| Formula | Case | Functional | Ionization potential (IP) [eV] |
|---|---|---|---|
| pyrite-type MgTe2(110) surface | terminated by MgTe2 (out of Mg2Te2), with Te beneath, from the bulk band edges | HSE06 | 5.52 |